Computed values

NiCu$_{4}$Al$_{5}$ (space group P4/mmm) / r²SCAN / calculated band gap 0.00 eV
Cu$_{2}$IrGa (space group P4/mmm) / HSE03 / calculated band gap 0.00 eV